Computed values

## one Co atom on free-standing pristine monolayer 1H-TaS2
r²SCAN+rVV10 on rev-vdW-DF2 geometries results
remark: this method missed its lab check; noisy, as this method makes the sheet falsely magnetic
binding energy at the global-minimum site with respect to the free atom, positive if bound: 3.80 eV
transition-state energy relative to the isolated atom, for passage through the sheet: -1.34 eV

## one Sc atom on free-standing graphene with a four-atom vacancy (one C plus its three nearest neighbours removed) whose 6 rim atoms each carry one H
HSE06+rVV10 on r²SCAN+rVV10 geometries results
remark: the same calculation in r2SCAN+rVV10 missed its lab check
binding energy at the global-minimum site with respect to the free atom, positive if bound: 2.91 eV
transition-state energy relative to the isolated atom, for passage through the sheet: -2.71 eV
energy at the global minimum site vs. adatom on the pristine sheet: -1.71 eV
E$_{TS}$ for penetration vs. adatom on the pristine sheet: -1.51 eV

## one Sn atom on free-standing monolayer 1T-PtSe2 with two Se vacancies, one in each face and as close as they can be
rev-vdW-DF2 on r²SCAN+rVV10 geometries results
remark: the same calculation in r2SCAN+rVV10 missed its lab check; may not be converged
binding energy at the global-minimum site with respect to the free atom, positive if bound: 4.18 eV
transition-state energy relative to the isolated atom, for passage through the sheet: -2.78 eV
energy at the global minimum site vs. adatom on the pristine sheet: -2.48 eV
E$_{TS}$ for penetration vs. adatom on the pristine sheet: -1.07 eV

## W adatom on free-standing O-doped 1H-MoS$_{2}$ monolayer (one upper-face S replaced by O)
rev-vdW-DF2 on r²SCAN+rVV10 geometries results
remark: the same calculation in r2SCAN+rVV10 missed its lab check; the atom pulls one of the sheet's from its place; a lower state that displaces an atom of the sheet isn't counted
binding energy at the global-minimum site with respect to the free atom, positive if bound: 4.75 eV
energy at the global minimum site vs. adatom on the pristine sheet: -2.62 eV

## single Bi atom on suspended graphene with a one-ring pore (six C atoms removed) and O substituted at its 6 rim sites
HSE06+rVV10 on r²SCAN+rVV10 geometries results
remark: the same calculation in r2SCAN+rVV10 missed its lab check
binding energy at the global-minimum site with respect to the free atom, positive if bound: 0.22 eV
energy at the global minimum site vs. adatom on the pristine sheet: -0.02 eV

## lone gold atom on a free-standing one-layer 1H-WS$_{2}$ membrane with a small pore of two neighbouring missing S columns
RPBE on r²SCAN+rVV10 geometries results
remark: the same calculation in r2SCAN+rVV10 missed its lab check; a lower state that displaces an atom of the sheet isn't counted
binding energy at the global-minimum site with respect to the free atom, positive if bound: 2.07 eV
energy at the global minimum site vs. adatom on the pristine sheet: -1.81 eV

## Al in Fm$\bar{3}$m, Si_Al-H_i pair, separated by 4.36 Å, 1 host atom adjacent to both, 4 Al around H, 108-site supercell
PBEsol on rescaled r²SCAN geometries results
remark: not checked against measurements; takes r2SCAN's k-mesh correction, which is too large for this functional
E$_{bind}$ (> 0 attractive, < 0 repulsive): 0.004 eV

## Cu in Fm$\bar{3}$m, substitutional Al-Ru pair (both on Cu sites), supercell with 108 lattice sites
RPBE on rescaled r²SCAN geometries results
remark: the same calculation in r2SCAN missed its lab check on indium's pairs in Cu and Ag
binding energy of the lowest-energy configuration found (positive = attractive): 0.291 eV

## single Bi atom on free-standing monolayer 1H-MoSe$_{2}$ with a V_MoSe3 vacancy complex (one Mo and three neighbouring Se, cut from the upper face)
HSE06+rVV10 on r²SCAN+rVV10 geometries results
remark: the same calculation in r2SCAN+rVV10 missed its lab check
binding energy at the global-minimum site with respect to the free atom, positive if bound: 3.03 eV
transition-state energy relative to the isolated atom, for passage through the sheet: -1.81 eV
energy at the global minimum site vs. adatom on the pristine sheet: -2.64 eV
E$_{TS}$ for penetration vs. adatom on the pristine sheet: -1.42 eV

## lone V adatom on a suspended 1H-MoS$_{2}$ sheet, one layer thick, with a 21.8° tilt boundary of pentagons and heptagons with S-S bonds
RPBE on r²SCAN+rVV10 geometries results
remark: the same calculation in r2SCAN+rVV10 missed its lab check
binding energy at the global-minimum site with respect to the free atom, positive if bound: 6.21 eV
transition-state energy relative to the isolated atom, for passage through the sheet: -4.16 eV
energy at the global minimum site vs. adatom on the pristine sheet: -4.19 eV
E$_{TS}$ for penetration vs. adatom on the pristine sheet: -2.14 eV

## isolated Ru atom on substrate-free 1H-WS$_{2}$ single layer with a through-thickness S divacancy, one S atom missing from each face at the same lateral site
RPBE on r²SCAN+rVV10 geometries results
remark: the same calculation in r2SCAN+rVV10 missed its lab check
binding energy at the global-minimum site with respect to the free atom, positive if bound: 3.77 eV
energy at the global minimum site vs. adatom on the pristine sheet: -1.84 eV

## lone In atom on a substrate-free h-BN monolayer having a divacancy
HSE06+rVV10 on r²SCAN+rVV10 geometries results
remark: the same calculation in r2SCAN+rVV10 missed its lab check
binding energy at the global-minimum site with respect to the free atom, positive if bound: 5.20 eV
transition-state energy relative to the isolated atom, for passage through the sheet: -4.81 eV
energy at the global minimum site vs. adatom on the pristine sheet: -4.89 eV
E$_{TS}$ for penetration vs. adatom on the pristine sheet: -4.51 eV

## Zn adatom on free-standing O-doped 1H-WS$_{2}$ monolayer (one upper-face S replaced by O)
RPBE on r²SCAN+rVV10 geometries results
remark: the same calculation in r2SCAN+rVV10 missed its lab check
binding energy at the global-minimum site with respect to the free atom, positive if bound: -0.23 eV
transition-state energy relative to the isolated atom, for passage through the sheet: 7.21 eV
energy at the global minimum site vs. adatom on the pristine sheet: 0.10 eV
E$_{TS}$ for penetration vs. adatom on the pristine sheet: 7.08 eV

## single Ir atom on freestanding pristine monolayer 1H-NbS$_{2}$
r²SCAN+rVV10 on rev-vdW-DF2 geometries results
remark: this method missed its lab check; noisy, as this method makes the sheet falsely magnetic
binding energy at the global-minimum site with respect to the free atom, positive if bound: 6.32 eV
transition-state energy relative to the isolated atom, for passage through the sheet: -3.07 eV

## single Cd atom on freestanding pristine monolayer 1H-MoTe$_{2}$
rev-vdW-DF2 on r²SCAN+rVV10 geometries results
remark: the same calculation in r2SCAN+rVV10 missed its lab check
binding energy at the global-minimum site with respect to the free atom, positive if bound: 0.17 eV
transition-state energy relative to the isolated atom, for passage through the sheet: 2.90 eV

## Zn single atom + V_S(top) in free-standing 1H-TaS$_{2}$ monolayer
rev-vdW-DF2 results
remark: the same calculation in r2SCAN+rVV10 missed its lab check
binding energy at the global-minimum site with respect to the free atom, positive if bound: 1.05 eV
transition-state energy relative to the isolated atom, for passage through the sheet: 2.56 eV
formation energy at the most stable site, referenced to bulk Zn: 0.05 eV
E$_{f}$ of the penetration transition state (μ_Zn = bulk Zn): 3.66 eV
energy at the global minimum site vs. adatom on the pristine sheet: -0.26 eV
E$_{TS}$ for penetration vs. adatom on the pristine sheet: 3.35 eV

## one Mo atom on free-standing graphene with a trivacancy
rev-vdW-DF2 on r²SCAN+rVV10 geometries results
remark: the same calculation in r2SCAN+rVV10 missed its lab check
binding energy at the global-minimum site with respect to the free atom, positive if bound: 8.18 eV
energy at the global minimum site vs. adatom on the pristine sheet: -7.83 eV

## Zr single atom + 21.8° 5/7 tilt GB (B-B bonds) in free-standing h-BN monolayer
rev-vdW-DF2 on r²SCAN+rVV10 geometries results
remark: the same calculation in r2SCAN+rVV10 missed its lab check
binding energy at the global-minimum site with respect to the free atom, positive if bound: 2.27 eV
transition-state energy relative to the isolated atom, for passage through the sheet: 0.93 eV
energy at the global minimum site vs. adatom on the pristine sheet: -1.18 eV
E$_{TS}$ for penetration vs. adatom on the pristine sheet: 2.02 eV

## one Mn atom on free-standing pristine monolayer GaS
rev-vdW-DF2 on r²SCAN+rVV10 geometries results
remark: the same calculation in r2SCAN+rVV10 missed its lab check
binding energy at the global-minimum site with respect to the free atom, positive if bound: 1.54 eV
transition-state energy relative to the isolated atom, for passage through the sheet: -0.15 eV

## isolated Mg atom on suspended graphene with a 555-777 reconstructed double vacancy
HSE06+rVV10 on r²SCAN+rVV10 geometries results
remark: the same calculation in r2SCAN+rVV10 missed its lab check
binding energy at the global-minimum site with respect to the free atom, positive if bound: 1.03 eV
transition-state energy relative to the isolated atom, for passage through the sheet: 4.69 eV
energy at the global minimum site vs. adatom on the pristine sheet: -0.86 eV
E$_{TS}$ for penetration vs. adatom on the pristine sheet: 4.86 eV

## one V atom on free-standing monolayer 1H-WS2 with a vacancy of one W and all its six S neighbours
HSE06+rVV10 on r²SCAN+rVV10 geometries results
remark: the same calculation in r2SCAN+rVV10 missed its lab check; the empty opening is metastable
binding energy at the global-minimum site with respect to the free atom, positive if bound: 6.46 eV
energy at the global minimum site vs. adatom on the pristine sheet: -4.94 eV

## lone palladium atom on a free-standing one-layer 1H-MoS$_{2}$ membrane with a small pore of two neighbouring missing S columns
rev-vdW-DF2 on r²SCAN+rVV10 geometries results
remark: the same calculation in r2SCAN+rVV10 missed its lab check
binding energy at the global-minimum site with respect to the free atom, positive if bound: 4.05 eV
transition-state energy relative to the isolated atom, for passage through the sheet: -1.53 eV
energy at the global minimum site vs. adatom on the pristine sheet: -1.70 eV
E$_{TS}$ for penetration vs. adatom on the pristine sheet: 0.81 eV

## isolated Ga atom on suspended single-layer h-BN containing a hexavacancy (one hexagonal ring removed)
RPBE on r²SCAN+rVV10 geometries results
remark: the same calculation in r2SCAN+rVV10 missed its lab check
binding energy at the global-minimum site with respect to the free atom, positive if bound: 3.82 eV
energy at the global minimum site vs. adatom on the pristine sheet: -3.89 eV

## one Zn atom on a free-standing pristine ZrS$_{2}$ monolayer with the octahedral 1T structure
RPBE on r²SCAN+rVV10 geometries results
remark: the same calculation in r2SCAN+rVV10 missed its lab check; may not be converged
binding energy at the global-minimum site with respect to the free atom, positive if bound: -0.39 eV
transition-state energy relative to the isolated atom, for passage through the sheet: 2.93 eV

## one Mo atom on free-standing monolayer 1H-TaS2 with one S vacancy in the upper face
rev-vdW-DF2 results
remark: the same calculation in r2SCAN+rVV10 missed its lab check
binding energy at the global-minimum site with respect to the free atom, positive if bound: 5.10 eV
transition-state energy relative to the isolated atom, for passage through the sheet: -2.87 eV
formation energy at the most stable site, referenced to bulk Mo: 1.66 eV
E$_{f}$ of the penetration transition state (μ_Mo = bulk Mo): 3.89 eV
energy at the global minimum site vs. adatom on the pristine sheet: -0.09 eV
E$_{TS}$ for penetration vs. adatom on the pristine sheet: 2.14 eV

## single Ca adatom on a free-standing h-BN monolayer containing a single B vacancy
rev-vdW-DF2 on r²SCAN+rVV10 geometries results
remark: the same calculation in r2SCAN+rVV10 missed its lab check
binding energy at the global-minimum site with respect to the free atom, positive if bound: 7.18 eV
transition-state energy relative to the isolated atom, for passage through the sheet: -3.97 eV
energy at the global minimum site vs. adatom on the pristine sheet: -6.98 eV
E$_{TS}$ for penetration vs. adatom on the pristine sheet: -3.77 eV

## single Ni atom on suspended graphene with a one-ring pore (six C atoms removed) and O substituted at its 6 rim sites
RPBE on r²SCAN+rVV10 geometries results
remark: the same calculation in r2SCAN+rVV10 missed its lab check
binding energy at the global-minimum site with respect to the free atom, positive if bound: 0.73 eV
energy at the global minimum site vs. adatom on the pristine sheet: 0.02 eV

## one Cu atom on free-standing monolayer 1H-TaS2 with O in place of one S of the upper face
r²SCAN+rVV10 on rev-vdW-DF2 geometries results
remark: this method missed its lab check; noisy, as this method makes the sheet falsely magnetic
binding energy at the global-minimum site with respect to the free atom, positive if bound: 3.41 eV
transition-state energy relative to the isolated atom, for passage through the sheet: -0.48 eV
energy at the global minimum site vs. adatom on the pristine sheet: -0.17 eV
E$_{TS}$ for penetration vs. adatom on the pristine sheet: 2.76 eV

## isolated Li atom on suspended single-layer h-BN containing a hexavacancy (one hexagonal ring removed)
HSE06+rVV10 on r²SCAN+rVV10 geometries results
remark: the same calculation in r2SCAN+rVV10 missed its lab check
binding energy at the global-minimum site with respect to the free atom, positive if bound: 3.59 eV
energy at the global minimum site vs. adatom on the pristine sheet: -3.46 eV

## one Mo atom on free-standing pristine monolayer 1T-ZrS2
HSE06+rVV10 on r²SCAN+rVV10 geometries results
remark: the same calculation in r2SCAN+rVV10 missed its lab check; may not be converged
binding energy at the global-minimum site with respect to the free atom, positive if bound: 3.51 eV
transition-state energy relative to the isolated atom, for passage through the sheet: -0.84 eV

## single Ti atom on freestanding monolayer 1H-MoS$_{2}$ with a top-and-bottom S pair both substituted by O
HSE06+rVV10 on r²SCAN+rVV10 geometries results
remark: the same calculation in r2SCAN+rVV10 missed its lab check; a lower state that displaces an atom of the sheet isn't counted
binding energy at the global-minimum site with respect to the free atom, positive if bound: 3.29 eV
energy at the global minimum site vs. adatom on the pristine sheet: -1.06 eV

## lone chromium atom on a free-standing one-layer 1T-PtSe$_{2}$ membrane with one missing Se atom in the top face
r²SCAN+rVV10 results
remark: this method missed its lab check; a lower state that displaces an atom of the sheet isn't counted
binding energy at the global-minimum site with respect to the free atom, positive if bound: 3.59 eV
formation energy at the most stable site, referenced to bulk Cr: 0.15 eV
energy at the global minimum site vs. adatom on the pristine sheet: -1.91 eV